{"formula": "m-HfO₂", "case": "Co in an interstitial position, total magnetic moment 0 μB for q = -1 and 1 μB for q = -2", "xc": "HISS", "remark": "a lower electronic state was found; one charge is never the lowest (negative U); one vibration describes it poorly; from an extrapolated curve; such values missed their lab check", "Huang–Rhys factor for lattice relaxation after the charge-state change -1 → -2, evaluated in charge state -2": 36}
{"formula": "diamond cubic Si", "sg": "Fd-3m", "case": "interstitial As, net spin 1 μB at charge 0 and 0 μB at charge -1", "xc": "HISS", "remark": "one vibration describes it poorly; such values missed their lab check", "Huang–Rhys factor for lattice relaxation after the charge-state change -1 → 0, evaluated in charge state 0": 15, "effective mode energy in charge state 0, one-dimensional 0/-1 configuration coordinate [meV]": 11, "Huang–Rhys factor for lattice relaxation after the charge-state change 0 → -1, evaluated in charge state -1": 12, "effective mode energy in charge state -1, one-dimensional 0/-1 configuration coordinate [meV]": 10, "FWHM at 0 K of the luminescence from hole capture by a centre of charge -1 [eV]": 0.02}
{"formula": "quartz (SiO₂)", "sg": "P3₂21, #154", "case": "substitutional Zn impurity at the Si site, total magnetic moment 0 μB for q = 0 and 1 μB for q = -1", "xc": "HSE06 hybrid DFT", "remark": "a lower electronic state was found; one vibration describes it poorly; such values missed their lab check", "Huang–Rhys factor for lattice relaxation after the charge-state change -1 → 0, evaluated in charge state 0": 36, "effective mode energy in charge state 0, one-dimensional 0/-1 configuration coordinate [meV]": 43, "Huang–Rhys factor for lattice relaxation after the charge-state change 0 → -1, evaluated in charge state -1": 260, "effective mode energy in charge state -1, one-dimensional 0/-1 configuration coordinate [meV]": 19}
{"formula": "β-Si₃N₄", "sg": "P6₃/m, #176", "case": "substitutional As impurity at the Si site, overall spin moment 1 μB when the defect charge is 0, 0 μB when it is -1, metastable arrangement when it is -1", "xc": "HSE06 hybrid DFT", "remark": "one charge is never the lowest (negative U); one vibration describes it poorly; such values missed their lab check", "Huang–Rhys factor for lattice relaxation after the charge-state change -1 → 0, evaluated in charge state 0": 36, "effective mode energy in charge state 0, one-dimensional 0/-1 configuration coordinate [meV]": 36, "Huang–Rhys factor for lattice relaxation after the charge-state change 0 → -1, evaluated in charge state -1": 33, "effective mode energy in charge state -1, one-dimensional 0/-1 configuration coordinate [meV]": 34, "photoluminescence linewidth at 0 K for recombination of a conduction-band electron with the defect in charge state 0 [eV]": 0.47, "FWHM at 0 K of the luminescence from hole capture by a centre of charge -1 [eV]": 0.56}